DFT results

Formula, Case, Theory, Remark, Result
SiO2 on Si0.5Ge0.5(001) strained to Si, "Si dangling bond (backed by two Si and one Ge, a centre of the Pb family) near the interface, 0.9 Å into the Si0.5Ge0.5 from interface 1, total charge 0, reaction: Si• + HF → Si-F + H", HISS, "one path at one site in one model; the released atom ends up bonded, not free; an end point may not be fully relaxed; not checked against measurements", energy of the initial state relative to the neutral dangling bond alone and HF in the gas -0.15 eV
Si dangling bond back-bonded to three C atoms near the interface of SiO₂ on the polar faces of 4H-SiC (model 3), "0.6 Å into the 4H-SiC from interface 1, the Si face, (0001), of 4H-SiC against SiO2, total charge 0, reaction: Si• + HF → Si-F + H", HISS, "one path at one site in one model; the released atom ends up bonded, not free; not checked against measurements", energy of the initial state relative to the neutral dangling bond alone and HF in the gas -0.14 eV; energy of the transition state relative to the neutral dangling bond alone and HF in the gas 1.14 eV; energy of the final state relative to the neutral dangling bond alone and HF in the gas -3.03 eV
a Ge dangling bond (backed by three O) near the interface of GeO2 on Ge(001), "3.7 Å into the amorphous GeO2 from interface 2, total charge 0, reaction: Ge• + HF → Ge-F + H", LC-ωPBE, one path at one site in one model; not checked against measurements, energy of the initial state relative to the neutral dangling bond alone and HF in the gas -0.38 eV; energy of the final state relative to the neutral dangling bond alone and HF in the gas 0.65 eV; reaction energy from separated reactants to separated products 0.58 eV